First-principles data

MnFe6Co7 (P2/m), Ag substituting for Fe (site 1 of 3), 16.7% Ag
functional: TM
DOS within ~0.4 eV of EF: 0.775 states/eV per atom
electron spin polarization in an energy window around EF: -39.55 %
net magnetic moment of the simulation cell (spin only): 28.15 μB
max. atomic spin moment ms: 2.724 μB

Co2FeSi (Fm-3m), tin incorporated on the iron sublattice, 12.5% Sn-doped
functional: DFT-PBEsol
DOS within ~0.4 eV of EF: 1.034 states/eV per atom
electron spin polarization in an energy window around EF: -63.93 %
net magnetic moment of the simulation cell (spin only): 38.66 μB
max. atomic spin moment ms: 2.778 μB

inverse perovskite Yb3SnO, antimony incorporated on the tin sublattice, substituted fraction x = 1/8
functional: DFT-PBEsol
remark: doubtful
DOS within ~0.4 eV of EF: 6.188 states/eV per atom

Mg3Zn8Sn (P3m1), neutral zinc vacancy defect (site 3 of 4), 36-atom host supercell
functional: DFT-r2SCAN
DOS within ~0.4 eV of EF: 0.299 states/eV per atom

hexagonal PtSn, lutetium incorporated on the platinum sublattice, substituted fraction x = 1/16
functional: HISS
DOS within ~0.4 eV of EF: 0.321 states/eV per atom

CuAl2-type FeSn2, titanium incorporated on the iron sublattice, substituted fraction x = 1/8
functional: optB88-vdW
remark: not the ground state
DOS within ~0.4 eV of EF: 0.677 states/eV per atom
electron spin polarization in an energy window around EF: -23.97 %
net magnetic moment of the simulation cell (spin only): 10.98 μB
max. atomic spin moment ms: 1.966 μB

Ir2Pt (I4/mmm), Ga substituting for Pt, 1 in 9
functional: DFT-PBEsol
DOS within ~0.4 eV of EF: 1.085 states/eV per atom

Ba7Al4Ge9 (Fmm2), neutral germanium vacancy defect (site 2 of 5), 40-atom host supercell
functional: HISS
DOS within ~0.4 eV of EF: 0.296 states/eV per atom

Ti2VAu (P42/mmc), neutral vanadium vacancy defect, 32-atom host supercell
functional: vdW-DF-cx
remark: doubtful
DOS within ~0.4 eV of EF: 1.058 states/eV per atom
electron spin polarization in an energy window around EF: -0.05 %
net magnetic moment of the simulation cell (spin only): 3.104 μB
max. atomic spin moment ms: 1.814 μB

CdO (Fm-3m), germanium incorporated on the cadmium sublattice, substituted fraction x = 1/16
functional: DFT-PBEsol
DOS within ~0.4 eV of EF: 0.064 states/eV per atom

Ba2Ag4SnGe3 (P-4m2), neutral silver vacancy defect (site 2 of 3), 40-atom host supercell
functional: DFT-PBEsol
DOS within ~0.4 eV of EF: 0.509 states/eV per atom

YRu3AlSn (P-6m2), Cd substituting for Al, 1 in 6
functional: DFT-r2SCAN
DOS within ~0.4 eV of EF: 1.091 states/eV per atom

Ti4SiN2 (Cmcm), neutral Ti-on-Si antisite, 42-atom cell
functional: DFT-r2SCAN
DOS within ~0.4 eV of EF: 0.532 states/eV per atom

Nb2MoGa2 (P4/mbm), neutral hydrogen in an interstitial position, 30-atom host supercell
functional: DFT-PBEsol
DOS within ~0.4 eV of EF: 0.458 states/eV per atom

La4SbSe3 (I4/mmm), bismuth incorporated on the antimony sublattice, substituted fraction x = 1/5
functional: vdW-DF3-opt2
DOS within ~0.4 eV of EF: 0.541 states/eV per atom

TiTa2Mo6 (P-31m)
functional: TM
DOS within ~0.4 eV of EF: 0.700 states/eV per atom

Sr5Ge3 (I4/mcm), Sb substituting for Ge (9-fold site), 1 in 12
functional: N12
DOS within ~0.4 eV of EF: 0.516 states/eV per atom

Zr2Pd9Zn (P4/mmm), scandium incorporated on the zirconium sublattice, substituted fraction x = 1/4
functional: DFT-PBEsol
DOS within ~0.4 eV of EF: 0.586 states/eV per atom

In3As2Sb (P-3m1), neutral antimony self-interstitial, 24-atom host supercell
functional: DFT-PBEsol
DOS within ~0.4 eV of EF: 0.345 states/eV per atom

RuCoGaGe (F-43m)
functional: AM05
DOS within ~0.4 eV of EF: 0.490 states/eV per atom

corundum-type V2O3 (R-3c), indium incorporated on the vanadium sublattice, substituted fraction x = 1/16
functional: r2SCAN+rVV10
DOS within ~0.4 eV of EF: 0.435 states/eV per atom
electron spin polarization in an energy window around EF: 99.36 %
net magnetic moment of the simulation cell (spin only): 30 μB
max. atomic spin moment ms: 1.702 μB

HfTi2N (Cmmm), silicon incorporated on the titanium sublattice, substituted fraction x = 1/18
functional: DFT-r2SCAN
DOS within ~0.4 eV of EF: 0.534 states/eV per atom

VNi2Si3 (R3m), neutral nickel vacancy defect (next to 5 Si and 3 V), 24-atom host supercell
functional: OFR2
DOS within ~0.4 eV of EF: 0.514 states/eV per atom

Sr2Cu3Se2O2 (I4/mmm), neutral copper vacancy defect (4-fold site), 36-atom host supercell
functional: DFT-r2SCAN
remark: doubtful: a missing or small moment may come from starting with too little spin, or none
DOS within ~0.4 eV of EF: 0.293 states/eV per atom